Simulation summary

Within TM, Hg2SeTe [I-42m] (remark: doubtful: it includes the strain energy of another functional's geometry) is found to have an energy relative to the P-4m2 order with 33% unlike pairs of -2.112 meV/atom.